Computed values

When K3Ca(PO4)2 [C2/m] is calculated with r²SCAN shifted to the HSE06 gap, the index of refraction n for 589 nm light is 1.20.
We ran r²SCAN+rVV10 on 6H SiC(0001)B on P-3m1 Hf2N2S(0001) and found that its work of separation is 1.42 J/m², its shortest interatomic distance across the interface is 1.75 Å and its interfacial dipole is 0.67 eV.